r²SCAN gives a (11-21)-oriented surface of Cr2BeSi3 in #151 a surface energy of 2.01 J/m².

perturbation theory (r2SCAN) gives BaCeAs2 in Fd-3m (temperature: 600, bands: hse06, carriers: holes, doping: 19) an electronic permittivity, as AMSET was given it of 14.3.